Calculations on the Pt-Pd-Ni compound PtPdNi2 (C2/m) with SevenNet-l3i5 (machine-learned potential) yield a bulk modulus of 194 GPa.